DFT results

Ba3(PO4)2 (R-3m), (0001) surface, atoms: as cut by G₀W₀@r²SCAN, with the vacuum from r²SCAN => ionisation energy by G0W0 5.54 eV, electron affinity by G0W0 -2.75 eV